First-principles data

[DFT-PBEsol] HfWZr2C4 (space group R-3m): atomic volume = 12 A^3/atom